Calculated properties

formula, space group, theory, work function [eV]
Pd4ZnAl3(103) slab, #123, DFT (r2SCAN), 4.6